When CaAl$_2$S$_4$ (#97) (+1.6% uniaxial deformation along [100], cell otherwise fixed) is calculated with DFT-PBEsol, the mean distance to the nearest neighbour is 2.371 Å, the shortest distance from Ca to its first shell of neighbours is 3.014 Å and the longest distance from Ca to its first shell of neighbours is 3.062 Å.
When Mn4ZnGaC2 (P-6m2) is calculated with BEEF-vdW, the net moment is 1.04 μB/atom.